Calculated properties

- wurtzite AlN (P63mc), Sb_N, charge +3, spin 3/2, about C3v symmetry, nucleus: N with 4 Al at 1.82 to 1.91 Å, 3.42 Å from the atom with the most spin, mean of 3 alike: DD-PBE0 on HSE06 geometries (remark: the ground state is unsure) ¹⁴N isotropic hyperfine coupling constant 1.97 MHz, nitrogen-14 anisotropic hyperfine parameter (A∥ − a)/2 0.98 MHz, quadrupolar coupling constant C_Q for nitrogen-14 0.26 MHz, Voronoi spin population of the atom 0.052 electrons